Al5Ru12Zr9Rb2Sb2 [P-4m2] | r2SCAN meta-GGA | crystal density 7.38 g/cc | E_hull (compound itself excluded from the hull) 42 meV per atom | cohesive energy 5.74 eV/atom | DOS at E_F 0.67 per eV per atom